{"compound": "Ge₉Si₂C₅", "space_group": "Pm", "method": "PBEsol", "E_f [eV/atom]": 0.62}
{"compound": "In₂AuP₃", "space_group": "P3m1", "method": "PET-OMAD-S (machine-learned potential)", "Hill shear modulus [GPa]": 16.65, "VRH Young's modulus [GPa]": 46.48, "elastic stiffness coefficient c11 [GPa]": 112.8, "elastic stiffness coefficient c12 [GPa]": 60.15, "elastic stiffness coefficient c13 [GPa]": 54.24, "elastic stiffness coefficient c33 [GPa]": 108.2}